{"compound": "adsorbed Sb monomer at a type-B step (triangular microfacet) on Cu(111)", "method": "transition-state theory on RPBE with r2SCAN+rVV10's prefactor", "remark": "the same calculation in r2SCAN+rVV10 missed its lab check on barriers", "downhill hop rate across the step edge, per path, 25 °C [s⁻¹]": 37, "downhill hop rate across the step edge, per path, 100 °C [s⁻¹]": 4800, "downhill hop rate across the step edge, per path, 250 °C [s⁻¹]": 1.2e+06, "downhill hop rate across the step edge, per path, 400 °C [s⁻¹]": 2.7e+07}
{"compound": "clean Rh(111) surface", "system": "surface Rh atom (bonded to 9 Rh, and to C of the adsorbate; 0.2 Å above the adsorbate-free surface's top heavy atom) beside reacted Cr(CO)6 (split into C4CrO4 (on Rh) and 2 × CO (on Rh)), θ = 1.01 nm⁻²", "method": "r2SCAN ΔSCF on r2SCAN+rVV10 geometries", "remark": "its lab check passed, but had no case like this; other products may be lower", "EB(Rh 3d5/2) (EF = 0, calibrated to one experimental line) [eV]": 307.69, "Rh 3d5/2 binding energy shift relative to the substrate peak [eV]": 0.47, "initial-state Rh 3d5/2 chemical shift referenced to the substrate signal [eV]": 0.07, "final-state component of the Rh 3d5/2 CLS (referenced to the substrate line) [eV]": 0.40}
{"compound": "amorphous In-Zn oxide (In:Zn = 5:1)", "system": "O atom (bonded to 2 In and 2 Zn; 3.74 Å from the defect) at interstitial H (charge -1; as a hydroxyl; nearest metals Zn at 2.5 Å, Zn at 2.6 Å, In at 2.7 Å, In at 2.7 Å and In at 2.8 Å)", "method": "r²SCAN", "remark": "such values missed their lab check; a learned potential made the glass; it may ionize in a larger cell; metals trap two of the electrons, and in HSE06 such forms are almost never as stable as charge +1", "¹⁷O quadrupole coupling C_Q (eQV_zz/h) [MHz]": 1.31, "asymmetry parameter of the nuclear quadrupole interaction": 0.36}
{"compound": "α-quartz SiO2(10-10) with 7.6 vicinal silanols per nm², after replacing 0.8 OH per nm² by F", "system": "reaction OH(surface) + 1/2 F2(g) → F(surface) + 1/2 O2(g) + 1/2 H2(g), 1.31 nm² cell", "method": "rev-vdW-DF2//r2SCAN+rVV10", "remark": "not checked against measurements", "mean reaction energy between zero coverage and this coverage [eV]": -0.40}
{"compound": "monoclinic HfO2", "space_group": "P21/c", "system": "Zr on Hf's site next to a vacancy of O, charge +1, spin 1/2, on the O site with 3 Hf at a mean 2.08 Å, about C1 symmetry, nucleus: O with 3 Hf at 2.04 to 2.17 Å, 3.73 Å from the atom with the most spin", "method": "DD-PBE0 on HSE06 geometries", "¹⁷O hyperfine coupling (Axx + Ayy + Azz)/3 [MHz]": -8.60, "anisotropic part b of the ¹⁷O hyperfine interaction (A∥ = a_iso + 2b) [MHz]": -1.61, "¹⁷O CQ [MHz]": 1.14, "local spin population from Voronoi analysis [electrons]": 0.036}
{"compound": "(0001) face of β-Si₃N₄ bearing 6.0 NH₂ and 6.0 NH per 100 Å²", "system": "reaction N-H* + Al(NMe2)3 → N-Al(NMe2)2* + HNMe2 (first ligand exchange), A_cell = 1.50 nm²", "method": "HSE06-D3(BJ)//r2SCAN+rVV10", "remark": "not checked against measurements", "adsorption energy prior to reaction (negative values indicate binding) [eV]": -1.46, "reaction energy from separated reactants to separated products [eV]": -0.44, "ΔE from infinitely separated reactants to infinitely separated products for the best of the sites tested [eV]": -1.16, "reaction energy ΔEr before product desorption, referenced to the separated reactants [eV]": -1.95, "desorption energy of the gaseous byproduct [eV]": 1.51}
{"compound": "4H-carborundum", "space_group": "P6₃mc", "system": "Ir interstitial, polytype 4H, total charge Q = +3", "method": "r²SCAN", "remark": "such values missed their lab check", "initial-state ΔEB(C 1s) w.r.t. perfect crystal (avg. of 3 atoms at r = 2.2 Å from defect center, lower-valued of 2 site types at this r) [eV]": 2.24, "initial-state C 1s core-level binding energy shift relative to the pristine crystal, averaged over 3 atoms at 2.2 Å from the defect center (higher value of 2 inequivalent site types at that distance) [eV]": 2.47}
{"compound": "In vacancy close to the In₀.₅Ga₀.₅As(110)/Al₂O₃ interface", "system": "7.0 Å deep in In₀.₅Ga₀.₅As at the lower interface 2, In₀.₅Ga₀.₅As(110)/Al₂O₃, 4 As neighbours", "method": "HSE", "remark": "one site in one model; one charge is only metastable; this method missed its lab check", "(-2/-3) charge transition level above the VBM of In₀.₅Ga₀.₅As [eV]": 0.55, "EC − Et (-2/-3, In₀.₅Ga₀.₅As) [eV]": -0.03, "defect level (-2/-3) above EV of a-Al₂O₃ [eV]": 3.89, "EC − Et (-2/-3, a-Al₂O₃) [eV]": 1.54}
{"compound": "Sn-substituted GaAs (F-43m, 3.12% Sn occupancy on the As site, 6.9×10²⁰ cm⁻³)", "system": "non-SOC calculation, ordered array of neutral impurities, host at its undoped r2SCAN lattice constants", "method": "HSE06 on r2SCAN geometries", "remark": "not checked against measurements", "depth of the Fermi level below the VBM (pristine host, same hole density, compensating jellium) [eV]": 0.232}
{"compound": "second intermediate in the aqueous cleavage of the Si-O bond of Si(C(CH3)3)(OH)2-OSiH3 (a cluster model of a low-k film or a silane's monolayer) by HF with H3O⁺", "system": "3 further explicit waters, etchant at 1 mol/L, its parts already together, associative path; at this point: adduct", "method": "ωB97M-V/SMD//B3LYP-D4", "Wiberg bond index of the Si–O bond to the leaving group": 0.33, "IAO atomic charge at the Si centre [e]": 1.81, "IAO-derived partial atomic charge on the O being displaced [e]": -0.83, "Si-F Wiberg bond order (new bond)": 0.54}
{"compound": "threefold-coordinated Ga with a dangling bond, bonded to two Sb and one O, near the interface of Al₂O₃ on the Ga-terminated GaSb(001) surface", "system": "0.2 Å into the GaSb from interface 1, the upper cation-terminated (001) face of GaSb against Al2O3, total charge 0, reaction: Ga• + HF → Ga-F + H", "method": "HISS", "remark": "one path at one site in one model; the released atom ends up bonded, not free; an end point may not be fully relaxed; the path dips below its start; the reactants have a lower arrangement; the products have a lower arrangement; not checked against measurements", "energy change of the reaction (products minus reactants) [eV]": -0.44}
{"compound": "amorphous Ga-Zn-O with Ga:Zn = 1:1", "system": "O atom (bonded to 2 Ga and 1 Zn; 3.19 Å from the defect) at an O vacancy (charge 0; the missing O was bonded to 1 Ga and 2 Zn; nearest metals Ga at 1.5 Å, Zn at 1.8 Å, Zn at 2.1 Å, Ga at 2.8 Å and Ga at 3.3 Å)", "method": "LAK on r2SCAN geometries", "remark": "such values missed their lab check; a learned potential made the glass", "¹⁷O quadrupole coupling C_Q (eQV_zz/h) [MHz]": -3.39}
{"compound": "clean (11̄02) face of Al₂O₃ in the alpha phase", "system": "surface Al atom (bonded to 5 O, and to N of the adsorbate; 0.2 Å below the adsorbate-free surface's top heavy atom) beside intact adsorbed aniline, θ = 0.82 nm⁻²", "method": "r2SCAN ΔSCF on r2SCAN+rVV10 geometries", "Al 2p3/2 binding energy shift relative to the substrate peak [eV]": -0.02, "initial-state Al 2p3/2 chemical shift referenced to the substrate signal [eV]": -0.09, "final-state component of the Al 2p3/2 CLS (referenced to the substrate line) [eV]": 0.07}
{"compound": "AlN, layered hexagonal, buckling suppressed by constraint, cation-site dopants Zn (8.33%) and Hf (8.33%)", "system": "in-plane cell vectors of the wurtzite phase's (0001) plane scaled by -1% biaxial strain, one special quasi-random Al₄₀Zn₄Hf₄N₄₈ cell", "method": "r2SCAN+rVV10", "unit-cell volume per cation site [Å^3]": 19.46, "c/a ratio": 1.466, "σin-plane, mean (+ tensile, − compressive) [GPa]": -35.4}
{"compound": "formation of the neutral complex [Sr(C₃H₂O₄)(H₂O)₇] from [Sr(H₂O)₉]²⁺ and C₃H₂O₄²⁻ with release of 2 H₂O in aqueous solution", "system": "ligand, in any protonation state: malonate", "method": "ωB97M-V/C-PCM//B3LYP-D4 with no outer waters", "remark": "the same calculation in ωB97M-V/SMD missed its lab check", "binding constant expressed as log10 K at 25 °C": 10.9}
{"compound": "elemental silicon", "system": "Na interstitial complexed with C on a lattice site, total spin moment of 0 μB in the +1 charge state and 1 μB in the 0 charge state", "method": "HSE", "remark": "one charge is never the lowest (negative U); the pair isn't bound at some charges; such values missed their lab check", "structural relaxation energy of the q = +1 state from the atomic positions of the q = 0 state [eV]": 1.07}
{"compound": "Ru/o-ZrO₂/Ru stack in short circuit ((111)-oriented Pca2_1 film, (0001)-oriented metal)", "system": "6 cation planes thick, hcp Ru strained to fit the film, abrupt single-domain model, polarization counted from cubic fluorite, with 1/2 O removed and 1/2 N added for each outermost cation at its top interface, polarized away from the top interface", "method": "LDA on r2SCAN+rVV10 geometries", "remark": "not checked against measurements", "change in electron barrier height at the top interface relative to the stoichiometric interface [eV]": -0.06}
{"compound": "Co(CO)4 adsorbed on Al/Co-terminated CoAl(110) precovered with 4.4 CH3 per nm²", "system": "0.91 nm² cell", "method": "r2SCAN+rVV10//rev-vdW-DF2", "remark": "the same calculation in rev-vdW-DF2 missed its lab check on clean surfaces; the layer rearranges into a higher form than its reference, and a lower one may exist; a pose with a barely broken bond is lower; an adsorbed state may be short-lived; it may split as it lands; the slab's lower magnetic state isn't used", "Ead (negative = bound) [eV]": -3.21, "coverage-induced change in adsorption energy from the clean surface (positive if weaker) [eV]": 0.86}
{"compound": "the reaction MoH2(EtCp)2* → MoH(EtCp)2* + H* on Mo(110) precovered with 9.1 H per nm²", "system": "1.75 nm² cell", "method": "rev-vdW-DF2", "remark": "this method missed its lab check on clean surfaces' barriers", "transition-state energy relative to the gas-phase reactant [eV]": -4.14, "transition-state energy relative to that on the clean surface, both referenced to the gas phase [eV]": 0.47}
{"compound": "diffusion of the interstitial C along the coincidence interface of RuAl(110) with Ta-terminated WC-type TaN(0001)", "system": "6:10 lattice match, 24.7° rotation, strains of 1.6% and -0.5% in TaN", "method": "GGA-PBEsol", "remark": "the same calculation in r2SCAN missed its lab check; an idealized interface", "migration barrier along [001] [eV]": 1.86, "migration barrier along [11̄0] [eV]": 1.86, "lowest activation energy for migration along the boundary minus that in the bulk [eV]": 0.13, "migration barrier in the easiest direction minus the bulk's, plus the segregation energy [eV]": -1.16}
{"compound": "amorphous In-Ga-Zn oxide (In:Ga:Zn = 1:2:1)", "system": "O atom (neighbours Ga at 1.85 Å (which has 4 O), Zn at 1.92 Å (4 O), In at 2.06 Å (4 O); 3.04 Å from the defect) at an O vacancy holding one H (charge +1; as H on metal; the missing O was bonded to 1 In, 1 Ga and 1 Zn; nearest metals Zn at 2.0 Å, Ga at 2.0 Å, In at 2.9 Å, Ga at 3.1 Å and Ga at 3.2 Å)", "method": "r2SCAN ΔSCF", "remark": "not checked against measurements; a learned potential made the glass; without the cell's charged background, about 0.2 eV higher per unit of positive charge", "O 1s BE shift vs. mean O BE of the defect-free film [eV]": 0.62}
{"compound": "Ge-H bond oxidation by H₂O₂ with HCl in aqueous solution, Ge(GeH₃)₃-H cluster model of germanium", "system": "+3 explicit H2O, [preassociated etchant] = 1 M, one-step oxidation", "method": "ωB97M-V/C-PCM//B3LYP-D4", "remark": "this method missed its lab check; the change with temperature is unreliable; ωB97M-V's barriers for Ge and SiGe are far above those from measured etch rates", "log10 of the pseudo-first-order Eyring rate constant per bond in s⁻¹ at 80 °C and 1 mol/L preassociated etchant": -8.8}
{"compound": "initially unpassivated, dimerized germanium (100) in the buckled p(2×2) structure, after adsorbing 6.3 iodine atoms per nm²", "system": "1.28 nm² slab cell", "method": "r2SCAN+rVV10", "mean Bader charge per added iodine atom bonded to 1 Ge [e]": -0.28, "⟨d(I–Ge)⟩ for added I bonded to 1 Ge [Å]": 2.521}
{"compound": "cubic zirconium(IV) carbide", "space_group": "Fm3̄m", "system": "neutral Zr vacancy, element-rich limits at μi = μi(pure element) or where a vacancy formation energy reaches zero, other compounds neglected", "method": "PBEsol on r2SCAN geometries", "remark": "not checked against measurements; a lower resting form isn't counted; the vacancy reconstructs", "defect formation energy (Zr-rich) [eV]": 7.42, "defect formation energy (C-rich) [eV]": 6.45}
{"compound": "a 3-atom Bi cluster on monolayer MoSe2", "system": "lowest flat-lying form", "method": "r2SCAN+rVV10", "minimum Bi-Bi interatomic distance in the cluster [Å]": 2.87, "distance to the nearest surface Se atom [Å]": 3.45, "total Bader charge of the cluster [e]": 0.22, "Hirshfeld net spin population N↑ − N↓ of the cluster [μ_B]": 0.8, "adhesion energy from a single-point free-cluster reference at the supported geometry (positive if bound) [eV]": 0.76}
{"compound": "TiN(111), with a full layer of O in the places of the next N, and H on one O in three", "system": "band of the symmetric Ti-O stretch of OH bonded to three Ti (mixed with the Ti-O stretch of O bonded to three Ti; the higher in wavenumber of 2 such; 3 modes per cell), 0.9 nm² cell", "method": "r2SCAN+rVV10", "remark": "an idealized termination", "⟨d⟩ of the stretching bonds [Å]": 2.130, "k∥ (Cartesian, interatomic, along the bond) [eV/Å²]": 3.4, "fraction of the band's vibrational character from the assigned motion [%]": 77}
{"compound": "amorphous MgAl2O4", "system": "one Ar atom, at one cell's bottleneck, in a ring of 4 Al, 1 Mg and 5 O atoms, centred 1.57 Å from the nearest atom of the undisturbed glass, closest contact Ar to O 2.48 Å", "method": "PBE0-D3(BJ) on r2SCAN+rVV10 geometries", "remark": "not checked against measurements; a learned potential made the glass; bonds of the glass change; a lower path may be missing", "Ea for permeation (highest transition state on the easiest route through the glass vs. the free gas) [eV]": 4.42, "activation energy for diffusion, from the most stable site to the top of the easiest path through the glass [eV]": 3.85}
{"compound": "hexagonal zirconium", "space_group": "P6₃/mmc", "system": "Cᵢ diffusion, along [001], the slowest diffusion direction", "method": "r2SCAN + harmonic transition-state theory", "remark": "this method missed its lab check on diffusivities", "log₁₀[D(100 °C)/(m² s⁻¹)]": -38.1, "log₁₀[D(400 °C)/(m² s⁻¹)]": -23.7, "log₁₀[D(800 °C)/(m² s⁻¹)]": -17.0, "apparent activation energy of the diffusion coefficient at 400 °C [eV]": 2.40, "log10 of the diffusion pre-exponential factor D0 (m²/s) at 400 °C": -5.8}
{"compound": "step CH₃OH* → CH₃* + OH* on the (101̄5) surface of ruthenium precovered with 1.8 (EtCp) per nm²", "system": "slab cell with a surface area of 1.69 nm²", "method": "optB88-vdW//rev-vdW-DF2", "remark": "the same calculation in rev-vdW-DF2 missed its lab check on clean surfaces' barriers; any barrier to entering the layer is left out; only an estimate, as no saddle converged", "transition-state energy relative to the gas-phase reactant [eV]": -0.36}
{"compound": "C2/m β-Ga₂O₃ as a free-standing (001) film of 6 cation layers", "system": "indexed on a 12.2 × 3.0 × 5.8 Å cell, 2×1 supercell, 2 O per face replaced by NH, per 37 Å² cell", "method": "one-shot HSE06 on r2SCAN+rVV10 orbitals and geometries", "remark": "not checked against measurements; sensitive to the arrangement of H; the k-mesh can miss a band edge", "IP (average of both sides) [eV]": 7.42, "calculated bandgap energy (counting any surface states) [eV]": 3.67}
{"compound": "Sn–O bond cleavage in Sn(OH)₃-OSn(OH)₃ (a cluster model of SnO₂) by H₃PO₄ in aqueous solution", "system": "+1 explicit H₂O, etchant 1 mol/L, metal coordinates the incoming group first", "method": "ωB97M-V/C-PCM//B3LYP-D4", "remark": "this method missed its lab check; the change with temperature is unreliable; rough, as its top isn't a saddle; the metal has fewer neighbors than in many solids, so may react far more easily than its film; the metal may hold too few waters; ωB97M-V's barriers on metals are below measured ones; forms with a further bridge, which can be much lower, were left out", "log10 of the pseudo-first-order Eyring rate constant per bond in s⁻¹ at 80 °C and 1 mol/L etchant": 2.4, "log10 of the pseudo-first-order Eyring rate constant per bond in s⁻¹ at 160 °C and 1 mol/L etchant": 4.4}
{"compound": "monoclinic zirconium oxide", "system": "Pt on the Zr site, N↑ − N↓ equivalent to 1 μB at q = -3 and 0 μB at q = -4, higher-lying local minimum at q = -4", "method": "HSE", "remark": "one charge is never the lowest (negative U); it has rearranged away from the named sites; such energies were too low in their lab check", "vertical optical ionization energy, electron to the conduction band, initial charge state -4 [eV]": 2.20}